PBEsol on rescaled r2SCAN geometries run on cubic CV (Fm-3m, no. 225), boron trapped by the vanadium vacancy (remark: not checked against measurements; run without spin, though r2SCAN would give the crystal moments; the lone vacancy reconstructs, with host C displaced off the lattice sites) finished: log10 of the vacancies per host atom needed to trap half of the B (100 °C) = -33.1, log10 of the vacancies per host atom needed to trap half of the B (400 °C) = -18.6, log10 of the vacancies per host atom needed to trap half of the B (800 °C) = -11.8